First-principles data

Formula	Space group	Case	Theory	Remark	Work function [eV]
SnAg5Sc6	-	(001)-cut slab, about 7 Å thick ({110} on the underlying cubic axes), with Cu for the outermost Ag	DFT-HSE06	-	3.51
Pd4Te(110) surface	P-42_1c	15.2 Å film	DFT-r2SCAN	-	4.69
Al5WTi6(010) surface	Cmmm	18.5 Å film	vdW-DF2	-	4.54
Y2SiS(100) surface	I4_1/amd	11.2 Å film	DFT-r2SCAN	-	3.75
Al4Pt4Ba(101) surface	I4/m	8.2 Å film	DFT-r2SCAN	-	3.96
Cu3Au2(0001) surface	R-3m	10.7 Å film	DFT-r2SCAN	doubtful	4.68
ZrTiAg	P4/nmm	(100) surface, 10.4 Å film	r2SCAN+D3(BJ)-ATM	-	3.50
PdPt2Sr6(10-11) surface	P-31m	14.1 Å film	DFT-PBEsol	-	2.60